Simulation summary

Yb-doped wurtzite GaN with Yb on 4.17% of cation sites (fully relaxed, one Ga46Yb2N48 SQS, uniform switching through the layered hexagonal (P6_3/mmc) structure) was studied in LDA (remark: not checked against measurements), where its switching barrier equals 448.4 meV per formula unit, its energy of the reversed state relative to the start, with the dopants left in place equals 0.0 meV per formula unit and its spontaneous polarization (half the charge switched along c) equals 134.0 μC/cm². Within PBEsol ΔSCF on HSE06 geometries, an Al atom (bonded to 4 O at 1.79 to 1.84 Å; 2.2 Å from the defect's centre; 4.6 Å into the amorphous Al2O3 from the interface) at an O vacancy (charge +2; 4.5 Å into the amorphous Al2O3 from the interface) in a stack of Al2O3 on In0.5Ga0.5As(001) (cation-term.) (remark: atoms' shifts narrowly missed their lab check; one small model of the interface; the alloy is an ordered stand-in; a final state kept from drawing electrons into an empty level; the frozen core made Al's shifts 12% off in test molecules) is found to have a core-level Al 2p binding-energy shift (relative to the same atom without the defect) of 1.10 eV, an initial-state part of the Al 2p shift (relative to the same atom without the defect) of 1.09 eV and a final-state (screening) part of the Al 2p shift (relative to the same atom without the defect) of 0.01 eV. ZrO2:Sc (6.25 cat%) in the monoclinic P21/c phase with compensating V_O on 1.56% of sites (fully relaxed Zr30Sc2O63 supercell, one special quasi-random structure) was studied in r²SCAN+rVV10 (remark: not checked against measurements), where its energy relative to the polar Pca21 phase equals -35.2 meV per formula unit. Within r²SCAN+rVV10, the reaction [C6H6N]* + HfCl4 → Cl* + [C6H6N]HfCl3 at a full inhibitor layer of aniline (bound by aniline → C6H6N* + H*; 4.5 per nm²), less one molecule per cell, on clean (001) surface of C54-TiSi2 (simulation cell cross-section 1.57 nm²) (remark: not checked against measurements; from a constrained structure, not a true saddle; the products lie above the transition state; the slab has a lower form) is found to have a transition-state energy (relative to the separated reactants) of -0.29 eV. Within PBEsol on HSE06 geometries, the C_N–v_N pair in wurtzite AlN (charge -1, spin 1/2, about Cs symmetry, nucleus: Al with 3 N at 1.89 to 1.91 Å, 3.07 Å from the atom with the most spin) is found to have a quadrupole coupling eQVzz/h of ²⁷Al of 5.70 MHz and a net spin on the atom (in its Voronoi cell) of 0.152 electrons. the gas-phase ion-pair formation e⁻ + Si(CH2SiMe3)(OMe)3 → Si(CH2SiMe3)(OMe)2⁺ + OCH3⁻ + e⁻ was studied in ωB97M-V//ωB97X-D3(BJ) (remark: not checked against measurements), where its thermochemical threshold energy at 0 K equals 9.22 eV. An O vacancy (charge +1; the missing O was bonded to 3 Ga; nearest metals Ga at 2.0 Å, Ga at 2.1 Å, Ga at 2.4 Å, Ga at 2.8 Å and Ga at 3.3 Å) in a-InGaO (In:Ga = 1:2) was studied in LAK on r²SCAN geometries (remark: not checked against measurements; a learned potential made the glass; this form is never the stable one in HSE06), where its standard deviation of the whole ESR pattern from In, Ga and H hyperfine splittings equals 70.8 mT, its standard deviation of the whole ESR pattern from In, Ga and H hyperfine splittings (without the nucleus that adds most) equals 34.0 mT and its participation ratio of the spin (as a share of a cell of about 180 atoms) equals 0.047. the dipolar dissociation (DD) channel e⁻ + WF4Cl2 → Cl⁻ + [WF4Cl]⁺ + e⁻ (gas phase) was studied in ωB97M-V//ωB97X-D3(BJ) (remark: not checked against measurements), where its thermochemical threshold energy at 0 K equals 8.17 eV. The reaction N-H* + Si(nPr)(OMe)3 → N-Si(nPr)(OMe)2* + MeOH (Si(nPr)(OMe)3 = trimethoxy(propyl)silane) on amorphous Si3N4, surface groups: 4.3 NH2/nm² + 4.3 NH/nm² (simulation cell cross-section 1.16 nm²) was studied in optB88-vdW//r²SCAN+rVV10 (remark: r2SCAN+rVV10 missed its lab check on barriers; its edge-sharing tetrahedra may be unusually reactive; one patch of a glass that a learned potential made; the slab has a lower form), where its activation barrier (from the adsorbed state) equals 1.34 eV and its transition-state energy (relative to the separated reactants) equals 0.24 eV. the conversion of Al(N(CH3)2)3* and TiCl4* to Al(N(CH3)2)3Cl* and TiCl3* on aluminum-terminated γ-TiAl(110) was studied in optB88-vdW//rev-vdW-DF2 (remark: this method puts whole depositions too far uphill), where its reaction energy (each species adsorbed separately) equals 0.28 eV. A Zn atom (bonded to 3 O; 3.23 Å from the defect) at an O vacancy (charge +2; the missing O was bonded to 1 In, 1 Ga and 1 Zn; nearest metals Zn at 2.0 Å, In at 2.3 Å, Ga at 2.9 Å, Zn at 3.2 Å and Ga at 3.3 Å) in amorphous InGaZnO4 of low density (4.75 g/cm³) was studied in r2SCAN (remark: such values missed their lab check; a learned potential made the glass), where its quadrupole coupling C_Q of ⁶⁷Zn equals 50.6 MHz and its field-gradient asymmetry η equals 0.44. CCHOH/Ir(111) was studied in rev-vdW-DF2, where its shortest bond from adsorbate C to surface Ir equals 2.00 Å, its C-C bond length within the adsorbate equals 1.42 Å, its C-H bond length within the adsorbate equals 1.09 Å, its C-O bond length within the adsorbate equals 1.34 Å and its O-H bond length within the adsorbate equals 0.99 Å. the fragmentation of gaseous B2(OH)4 into HOBB(OH)2 and OH⁻ upon electron capture (parent molecule: tetrahydroxydiboron) was studied in CCSD(T)//ωB97X-D3(BJ) (remark: not checked against measurements), where its thermochemical threshold energy at 0 K equals 4.55 eV. V adatom on a free-standing 1T-HfS2 monolayer containing a single top-layer S vacancy was studied in HSE06+rVV10 on r²SCAN+rVV10 geometries (remark: not checked against measurements; assumes that the spin changes freely), where its barrier to pass through the sheet from where it lands (from above) equals 2.19 eV and its barrier to pass through the sheet from where it lands (from below) equals 2.22 eV. As measured, NiSi (Pnma) has a formation enthalpy of -20.5 kcal/mol (298 K, listed as formation energy). Within r²SCAN+rVV10 on rescaled r²SCAN geometries, NiSi (No. 62) is found to have a formation energy of -0.5 eV per atom. Within HSE06, one added water molecule (whole or as two hydroxyls) in amorphous Ga-Zn oxide (Ga:Zn = 1:5) (at a site beside a void where it rests at charge 0 as two hydroxyls, with O bonded to Ga at 1.90 Å, Zn at 2.01 Å, Zn at 2.10 Å, and O bonded to Zn at 1.95 Å, Zn at 2.06 Å) (remark: a learned potential made the glass; not checked against measurements, and a related check on crystals missed; one site in one model; includes a lasting rearrangement of the glass) is found to have an energy as two hydroxyls less that as the whole molecule of -0.53 eV. Within PBEsol ΔSCF on HSE06 geometries, a Si atom (bonded to 4 O at 1.60 to 1.62 Å; 3.9 Å into the amorphous SiO2 from the interface) in a stack of SiO2/strained-Si0.75Ge0.25(110) (in-plane lattice constant of Si) (remark: atoms' shifts narrowly missed their lab check; one small model of the interface; the frozen core made Si's shifts 12% too large in test molecules; includes this model's interface dipole) is found to have a core-level Si 2p binding-energy shift (relative to the mean line inside the Si0.75Ge0.25) of 3.46 eV, an initial-state part of the Si 2p shift (relative to the mean line inside the Si0.75Ge0.25) of 1.12 eV and a final-state (screening) part of the Si 2p shift (relative to the mean line inside the Si0.75Ge0.25) of 2.34 eV. B(OEt)3 adsorbed on α-cristobalite SiO2(101) with 4.9 single silanols per nm² (molecular adsorbate, areal density 0.61 nm⁻²) was studied in r²SCAN+rVV10, where its deformation energy of the surface equals 0.23 eV, its deformation energy of the adsorbate equals 0.08 eV, its interaction energy of the deformed adsorbate and surface equals -1.36 eV and its nonlocal dispersion term of the adsorption energy equals -0.41 eV. Within LAK, SrRu2P2 (No. 139) (structure optimized with r2SCAN) is found to have a ballistic conductance per area (across the (001) plane) of 0.286 ×10¹⁵ S/m², a ballistic conductance per area (across the (100) plane) of 0.393 ×10¹⁵ S/m², a ballistic conductance per area (across the (110) plane) of 0.386 ×10¹⁵ S/m², a ballistic conductance per area (across the (101) plane) of 0.391 ×10¹⁵ S/m² and a ballistic conductance per area (across the (111) plane) of 0.381 ×10¹⁵ S/m². Ge–O hydrolysis (cluster: GeCl2(OH)-OGeH3, model for: GeO2, reagent and solvent: water) (microsolvated by 3 additional waters, in pure water, associative channel) was studied in LC-ωPBE-D3(BJ)/SMD//B3LYP-D4 (remark: this method missed its lab check), where its Gibbs energy barrier at 25 °C (largest rise from the reactants or any minimum reached first) equals 33.6 kJ/mol and its log10 of the Eyring rate per bond in s⁻¹ (25 °C, in pure water) equals 6.9. Al/F co-substituted rutile TiO2 (1 Ti-site Al and 1 O-site F per 8 f.u.) (most stable configuration found, (001)-oriented film, -2% in-plane biaxial strain, Cm symmetry, axes of the ideal rutile cell, a ≤ b) was studied in r²SCAN+rVV10 (remark: not checked against measurements; undoped rutile TiO2 comes out much too soft; includes local shifts around the defects), where its mean polar displacement of Ti along a equals 0.007 Å, its mean polar displacement of Ti along b equals 0.007 Å, its mean polar displacement of Ti along c equals 0.051 Å and its ionic polarization from formal charges equals 8.6 μC/cm². Within ωB97X-D3(BJ), the reactant complex of the gas-phase silylation RhCl(PF3)2 + Si2H6 → Rh(SiH3)(PF3)2 + SiH3Cl (singlet) is found to have an entropy at 298 K and 1 bar relative to the separated reactants of -175.6 J/(mol K), a Rh-Si distance (additional bond between the two reactants) of 2.32 Å, a Rh-Si Mayer bond order (additional bond between the two reactants) of 0.91 and a total Hirshfeld charge on the first reactant's atoms of 0.11 e. Hg_Zr in m-ZrO2 (total spin moment of 1 μB in the -3 charge state and 0 μB in the -4 charge state) was studied in DD-r²SCAN (remark: one charge is never the lowest (negative U); it has rearranged away from the named sites; such values missed their lab check), where its vertical emission energy if radiative (electron capture at charge -3) equals 0.31 eV and its vertical photoionization energy (electron release from charge -4) equals 3.24 eV. gaseous TiCl3 (name: titanium trichloride) was studied in ωB97M-V without VV10//ωB97X-D3(BJ) (remark: not checked against measurements), where its mean static electronic polarizability equals 11.4 Å³. Within ωB97M-V//r²SCAN+rVV10, the etch step (*Si)3SiF + HF(g) + H2O(g) → (*Si)2SiF2 + *SiH + H2O(g) (HF breaking the Si-Si back bond, with H2O as the proton's relay) on Si(111) with every top Si atom bearing a single H (1.15 nm^2 surface supercell) (remark: not checked against measurements) is found to have a co-adsorption energy of both molecules before reaction (negative if bound) of -0.76 eV. Within DD-RSH-CAM, H_i in Pb2ZrTiO6 (No. 160) is found to have a distance from the H atom to its nearest neighbour, O (charge +1) of 0.97 Å, a distance from the H atom to its nearest neighbour, O (charge 0) of 0.96 Å and a distance from the H atom to its nearest neighbour, Zr (charge -1) of 1.94 Å. Within r2SCAN, Au on Sc's site in Al3Sc (Pm-3m) (rich limits set by the pure elements or spontaneous vacancies, ignoring other compounds) (remark: not checked against measurements) is found to have a solution energy (Al-rich, Au from bulk Au) of 0.69 eV and a solution energy (Sc-rich, Au from bulk Au) of 2.65 eV. Within ωB97M-V//ωB97X-D3(BJ), the gas-phase dissociation GaMe2(NHtBu) → GaMe(NHtBu) + CH3 (remark: not checked against measurements) is found to have a bond dissociation energy at 0 K of 3.27 eV. La3Pt2 (No. 148) was studied in r2SCAN, where its lattice constant a (hexagonal axes) equals 9.125 Å and its lattice constant c (hexagonal axes) equals 17.453 Å. monolayer In2S3 in the α-In2Se3 structure (biaxial strain ε = +4%, relaxation started from a polar configuration, tetrahedrally coordinated metal below and octahedrally coordinated metal above) was studied in r2SCAN (remark: not checked against measurements), where its lattice constant equals 4.044 Å, its thickness between its outer atomic planes equals 6.14 Å, its height of the middle anion above the metals' mean equals 0.404 Å, its out-of-plane 2D polarization (positive upward) equals -13.47 pC/m, its electrostatic potential step (vacuum above minus below) equals -1.521 V and its mean in-plane 2D stress (positive if tensile) equals 4.08 N/m. The reaction Ru(tmm)(CO)3 → C7H5O3Ru* + H* (by C-H scission, on the surface's metal atoms; Ru(tmm)(CO)3 = tricarbonyl(trimethylenemethane)ruthenium) on Ru(0001)-(2×2)-O (0.25 ML, hcp sites) (lateral cell area 1.01 nm², under 10 Pa of gas) was studied in transition-state theory on r²SCAN+rVV10 (remark: this method missed its lab check on sticking probabilities; assumes that the H is carried off), where its log10 of the net rate per site in s⁻¹, ignoring competing reactions (150 °C) equals 1.0, its log10 of the net rate per site in s⁻¹, ignoring competing reactions (250 °C) equals 3.4, its log10 of the net rate per site in s⁻¹, ignoring competing reactions (350 °C) equals 4.1 and its log10 of the net rate per site in s⁻¹, ignoring competing reactions (450 °C) equals 4.1. Within ωB97X-D3(BJ), an intermediate of the gas-phase ligand exchange TiBr4 + AlH(CH3)2 → TiHBr3 + Al(CH3)2Br (singlet, with both the old and the new bonds) is found to have a Ti-Br distance (bond that the reaction breaks) of 2.50 Å, a Ti-Br Mayer bond order (bond that the reaction breaks) of 0.77, a Al-H distance (bond that the reaction breaks) of 1.68 Å, a Al-H Mayer bond order (bond that the reaction breaks) of 0.41, a Ti-H distance (bond that the reaction forms) of 1.81 Å and a Ti-H Mayer bond order (bond that the reaction forms) of 0.51.